{"formula": "Bi2TaO5F", "sg": "Pca2_1", "xc": "r2SCAN", "6s-projected electron count per Bi site in the occupied bands": 1.8, "DOS-weighted average of E − E_VBM over occupied Bi 6s states [eV]": -8.45, "6p-projected electron count per Bi site in the occupied bands": 1.3, "DOS-weighted average of E − E_VBM over occupied Bi 6p states [eV]": -3.84, "5d-projected electron count per Ta site in the occupied bands": 2.3, "DOS-weighted average of E − E_VBM over occupied Ta 5d states [eV]": -3.89}
{"formula": "LuRhIn5", "sg": "P4/mmm", "xc": "r2SCAN", "5d-projected electron count per Lu site in the occupied bands": 2.5, "centre of gravity of the occupied Lu 5d states with respect to the Fermi energy [eV]": -2.66, "4f-projected electron count per Lu site in the occupied bands": 14, "centre of gravity of the occupied Lu 4f states with respect to the Fermi energy [eV]": -5.61, "4d-projected electron count per Rh site in the occupied bands": 8.5, "centre of gravity of the occupied Rh 4d states with respect to the Fermi energy [eV]": -2.59}
{"formula": "Hf2Zr3Rh3", "sg": "Immm", "xc": "r2SCAN", "5d-projected electron count per Hf site in the occupied bands": 3.1, "centre of gravity of the occupied Hf 5d states with respect to the Fermi energy [eV]": -2.06, "4d-projected electron count per Zr site in the occupied bands": 2.9, "centre of gravity of the occupied Zr 4d states with respect to the Fermi energy [eV]": -2.70, "4d-projected electron count per Rh site in the occupied bands": 8.3, "centre of gravity of the occupied Rh 4d states with respect to the Fermi energy [eV]": -3.28}
{"formula": "NaCaMnO4", "sg": "Cmcm", "xc": "r2SCAN+U", "3d-projected electron count per Mn site in the occupied bands": 4.8, "DOS-weighted average of E − E_VBM over occupied Mn 3d states [eV]": -4.37, "2p-projected electron count per O site in the occupied bands": 5.0, "DOS-weighted average of E − E_VBM over occupied O 2p states [eV]": -2.90}
{"formula": "Rb2VCl4", "sg": "I4/mmm", "xc": "r2SCAN+U+rVV10", "4p-projected electron count per Rb site in the occupied bands": 6.0, "DOS-weighted average of E − E_VBM over occupied Rb 4p states [eV]": -10.48, "3d-projected electron count per V site in the occupied bands": 3.6, "DOS-weighted average of E − E_VBM over occupied V 3d states [eV]": -0.97, "3p-projected electron count per Cl site in the occupied bands": 5.7, "DOS-weighted average of E − E_VBM over occupied Cl 3p states [eV]": -3.26}
{"formula": "Tl4V2O7", "sg": "P-3m1", "xc": "r2SCAN", "6s-projected electron count per Tl site in the occupied bands": 1.7, "DOS-weighted average of E − E_VBM over occupied Tl 6s states [eV]": -3.05, "6p-projected electron count per Tl site in the occupied bands": 0.6, "DOS-weighted average of E − E_VBM over occupied Tl 6p states [eV]": -3.01, "3d-projected electron count per V site in the occupied bands": 3.0, "DOS-weighted average of E − E_VBM over occupied V 3d states [eV]": -3.55}
{"formula": "YSnBi2", "sg": "P4/mmm", "xc": "r2SCAN+rVV10", "4d-projected electron count per Y site in the occupied bands": 2.2, "centre of gravity of the occupied Y 4d states with respect to the Fermi energy [eV]": -2.27, "5s-projected electron count per Sn site in the occupied bands": 1.7, "centre of gravity of the occupied Sn 5s states with respect to the Fermi energy [eV]": -6.99, "5p-projected electron count per Sn site in the occupied bands": 2.2, "centre of gravity of the occupied Sn 5p states with respect to the Fermi energy [eV]": -2.98}
{"formula": "ZnSeO4", "sg": "I-4", "xc": "r2SCAN", "3d-projected electron count per Zn site in the occupied bands": 9.9, "DOS-weighted average of E − E_VBM over occupied Zn 3d states [eV]": -3.61, "4p-projected electron count per Se site in the occupied bands": 1.4, "DOS-weighted average of E − E_VBM over occupied Se 4p states [eV]": -5.33, "2p-projected electron count per O site in the occupied bands": 5.0, "DOS-weighted average of E − E_VBM over occupied O 2p states [eV]": -2.25}
{"formula": "BaCa2ZnSe4", "sg": "Cmcm", "xc": "r2SCAN+rVV10", "5p-projected electron count per Ba site in the occupied bands": 6.0, "DOS-weighted average of E − E_VBM over occupied Ba 5p states [eV]": -12.56, "3d-projected electron count per Zn site in the occupied bands": 10, "DOS-weighted average of E − E_VBM over occupied Zn 3d states [eV]": -6.62, "4p-projected electron count per Se site in the occupied bands": 5.4, "DOS-weighted average of E − E_VBM over occupied Se 4p states [eV]": -1.66}
{"formula": "Rb2Pb2Te2Se", "sg": "C2/m", "xc": "r2SCAN+rVV10", "4p-projected electron count per Rb site in the occupied bands": 6.0, "DOS-weighted average of E − E_VBM over occupied Rb 4p states [eV]": -11.59, "6s-projected electron count per Pb site in the occupied bands": 1.9, "DOS-weighted average of E − E_VBM over occupied Pb 6s states [eV]": -7.83, "6p-projected electron count per Pb site in the occupied bands": 1.8, "5s-projected electron count per Te site in the occupied bands": 1.8}
{"formula": "Fe4Ge", "sg": "I4/m", "xc": "r2SCAN", "3d-projected electron count per Fe site in the occupied bands": 6.8, "centre of gravity of the occupied Fe 3d states with respect to the Fermi energy [eV]": -2.60, "4s-projected electron count per Ge site in the occupied bands": 1.5, "centre of gravity of the occupied Ge 4s states with respect to the Fermi energy [eV]": -9.74, "4p-projected electron count per Ge site in the occupied bands": 3.3, "centre of gravity of the occupied Ge 4p states with respect to the Fermi energy [eV]": -4.53}
{"formula": "HfCuGe2", "sg": "P4/nmm", "xc": "r2SCAN", "4p-projected electron count per Ge site in the occupied bands": 2.9, "centre of gravity of the occupied Ge 4p states with respect to the Fermi energy [eV]": -3.35}
{"formula": "Ba3ZrRu2O9", "sg": "P63/mmc", "xc": "r2SCAN", "5p-projected electron count per Ba site in the occupied bands": 5.9, "centre of gravity of the occupied Ba 5p states with respect to the Fermi energy [eV]": -12.34, "4d-projected electron count per Zr site in the occupied bands": 1.9, "centre of gravity of the occupied Zr 4d states with respect to the Fermi energy [eV]": -4.58, "4d-projected electron count per Ru site in the occupied bands": 5.9, "centre of gravity of the occupied Ru 4d states with respect to the Fermi energy [eV]": -3.91}
{"formula": "TaBSe", "sg": "R-3m", "xc": "r2SCAN+rVV10", "5d-projected electron count per Ta site in the occupied bands": 4.0, "2p-projected electron count per B site in the occupied bands": 2.5, "4p-projected electron count per Se site in the occupied bands": 4.2, "centre of gravity of the occupied Se 4p states with respect to the Fermi energy [eV]": -3.69}
{"formula": "Pt2InGa3", "sg": "Pmc21", "xc": "r2SCAN", "5d-projected electron count per Pt site in the occupied bands": 8.9, "centre of gravity of the occupied Pt 5d states with respect to the Fermi energy [eV]": -4.10, "5s-projected electron count per In site in the occupied bands": 1.1, "centre of gravity of the occupied In 5s states with respect to the Fermi energy [eV]": -6.02, "5p-projected electron count per In site in the occupied bands": 1.9, "centre of gravity of the occupied In 5p states with respect to the Fermi energy [eV]": -4.46}
{"formula": "Cs2ThBr4Cl2", "sg": "C2/m", "xc": "r2SCAN+rVV10", "5p-projected electron count per Cs site in the occupied bands": 6.0, "DOS-weighted average of E − E_VBM over occupied Cs 5p states [eV]": -6.49, "6d-projected electron count per Th site in the occupied bands": 2.2, "5f-projected electron count per Th site in the occupied bands": 0.7, "DOS-weighted average of E − E_VBM over occupied Th 5f states [eV]": -0.86, "4p-projected electron count per Br site in the occupied bands": 5.5}